{"formula": "rhombohedral AgBC4P3N", "sg": "R3m", "xc": "PBEsol", "remark": "doubtful", "hole effective mass (harmonic mean over directions) [m_0]": 1.589}
{"formula": "Fe4CoPt3", "sg": "C2/m", "xc": "HSE06", "average DOS within approximately ±0.4 eV of the Fermi level [states/eV per atom]": 0.310, "DOS spin polarization near EF [%]": -35.10, "max. atomic spin moment ms [μB]": 3.554}
{"formula": "monoclinic strontium yttrium fluoride SrY2F8", "sg": "C2/m", "xc": "HSE06", "mean nearest-neighbour (NN) distance of yttrium for a coordination number of 8 [Å]": 2.266}
{"formula": "Li2Ba2ZrS5", "sg": "C2/m", "case": "(010) surface, 4.0 Å film", "xc": "mTASK", "theoretical energy gap [eV]": 3.94}
{"formula": "CaH2O2-II", "xc": "HSE06", "theoretical largest energy gap near the Fermi level [eV]": 6.228, "theoretical energy separation between the highest filled and lowest empty states [eV]": 6.228}
{"formula": "orthorhombic intermetallic Fe2CoNi3(100) surface", "sg": "Cmmm", "case": "6.9-Å-thick slab", "xc": "r2SCAN", "average DOS within approximately ±0.2 eV of the Fermi level [states/eV per atom]": 0.730, "max. atomic spin moment ms [μB]": 3.252}
{"formula": "PbCd4Te5", "sg": "Imm2", "xc": "LDA", "remark": "doubtful: it includes the strain energy of another functional's geometry", "E_f [eV per atom]": -0.26}
{"formula": "tetragonal Ga2S2Te", "sg": "I41md", "xc": "WC", "average volume per atom [A^3/atom]": 25.4}
{"formula": "cubic cesium thorium chloride Cs2ThCl6(111) surface", "sg": "Fm-3m", "case": "12.3-Å-thick slab", "xc": "HSEsol", "conduction band minimum below the vacuum level [eV]": 1.48}
{"formula": "hexagonal TiPo(10-10) surface", "sg": "P63/mmc", "case": "6.5-Å-thick slab", "xc": "r2SCAN", "average DOS within approximately ±0.2 eV of the Fermi level [states/eV per atom]": 0.894}
{"formula": "Co5Ge3", "sg": "P63/mcm", "case": "(10-11) surface, 7.4 Å film", "xc": "PBEsol", "average DOS within approximately ±0.2 eV of the Fermi level [states/eV per atom]": 1.112, "DOS spin polarization near EF [%]": -45.32, "max. atomic spin moment ms [μB]": 1.396}
{"formula": "orthorhombic calcium platinum phosphide CaPtP(110) surface", "sg": "Pmc21", "case": "11.5-Å-thick slab", "xc": "HSE06", "theoretical direct band gap [eV]": 0.260}
{"formula": "tetragonal intermetallic RuCuAl3", "sg": "I4mm", "case": "neutral Ru antisite on the Cu site, supercell size: 25 atoms", "xc": "LDA", "average DOS within approximately ±0.4 eV of the Fermi level [states/eV per atom]": 0.235}
{"formula": "monoclinic ordered MgHf1.5Ti0.5O5", "sg": "Cm", "xc": "HSE06", "remark": "doubtful: it includes the strain energy of another functional's geometry", "ΔH_mix relative to MgTi2O5 (Cmcm) and MgHf2O5 (Cmcm) [meV per atom]": 10.89}
{"formula": "rhombohedral chromium titanium tantalum carbide CrTi3TaC5", "sg": "R3m", "case": "Nb at the Ti position (site 3 of 3), 1 of 12 replaced", "xc": "r2SCAN", "unit-cell parameter a [Å]": 3.088, "length of lattice vector c [Å]": 37.08, "average of the 6 shortest interatomic distances from the doping site [Å]": 2.195, "ΔV/V (per-atom volumes) [%]": 0.683}
{"formula": "ScMnGe", "sg": "P4/nmm", "case": "(100) surface, 9.5 Å film", "xc": "HSE06", "net magnetization [μB/atom]": 1.04}
{"formula": "orthorhombic CuSiO3", "sg": "Pmma", "xc": "PBEsol+SOC", "remark": "not the ground state", "max. atomic spin moment ms [μB]": 0.635, "largest absolute orbital contribution to an atom's magnetic moment [μB]": 0.064}
{"formula": "Ti2VSn", "case": "(110) film, about 12 Å thick (on the ordered crystal's own axes)", "xc": "HSE06", "remark": "doubtful: a missing or small moment may come from starting with too little spin, or none", "workfunction [eV]": 4.59}
{"formula": "monoclinic magnesium gallium arsenide MgGaAs(100) surface", "sg": "C2", "case": "11.1-Å-thick slab", "xc": "PBEsol", "conduction band minimum below the vacuum level [eV]": 4.39}
{"formula": "monoclinic scandium iron silicide Sc2FeSi2(010) surface", "sg": "C2/m", "case": "3.9-Å-thick slab", "xc": "MACE-MPA-0 (machine-learned potential)", "surface energy per unit area [J/m^2]": 1.78}
{"formula": "rhombohedral lead tantalum ruthenium oxide Pb2TaRuO6(11-20) surface", "sg": "R-3", "case": "8.5-Å-thick slab", "xc": "r2SCAN", "conduction band minimum below the vacuum level [eV]": 4.36}
{"formula": "tetragonal intermetallic MoFePtNi(100) surface", "sg": "I-4m2", "case": "5.4-Å-thick slab", "xc": "PBEsol", "remark": "doubtful", "surface energy per unit area [J/m^2]": 2.88}
{"formula": "V3Mo3Sb2", "sg": "R32", "case": "(10-10) surface, 4.1 Å film", "xc": "LDA", "remark": "doubtful: it includes the strain energy of another functional's geometry", "surface energy per unit area [J/m^2]": 2.11}
{"formula": "tetragonal intermetallic Fe3Pd5(110) surface", "sg": "P4/mmm", "case": "5.7-Å-thick slab", "xc": "HSEsol", "average DOS within approximately ±0.2 eV of the Fermi level [states/eV per atom]": 0.331, "max. atomic spin moment ms [μB]": 3.557}
{"formula": "tetragonal SrHI", "sg": "P4/nmm", "case": "freestanding sheet, 2 ML", "xc": "r²SCAN+D3(BJ)", "ionization energy [eV]": 6.57}
{"formula": "RbAgBr3", "sg": "I4/m", "xc": "PBEsol+D3(BJ)", "average DOS within approximately ±0.4 eV of the Fermi level [states/eV per atom]": 0.262}
{"formula": "monoclinic ordered MoSe0.25S0.5Te1.25", "sg": "Cm", "xc": "GLLB-SC", "hole effective mass (harmonic mean over directions) [m_0]": 1.724}
{"formula": "tetragonal MgB2S4(101) surface", "sg": "I4/m", "case": "12.3-Å-thick slab", "xc": "HISS", "ionization energy [eV]": 7.18}
{"formula": "orthorhombic intermetallic LaPtGa2Al", "sg": "Imm2", "xc": "PET-OMat-S (machine-learned potential)", "E_f [eV per atom]": -0.86}
{"formula": "monoclinic ordered In0.625Ga0.375N", "sg": "Pm", "case": "neutral Ga antisite on the In site (site 3 of 5), 32-atom simulation cell, with respect to the elemental phases", "xc": "HSE06", "energy of formation [eV]": -0.87}
{"formula": "monoclinic Zn2CdHg4STe6", "sg": "Cm", "xc": "r2SCAN", "E_f [eV per atom]": -0.34}
{"formula": "rhombohedral potassium niobium oxide KNbO3(11-20) surface", "sg": "R-3", "case": "10.9-Å-thick slab", "xc": "PBEsol", "ionization energy [eV]": 6.55}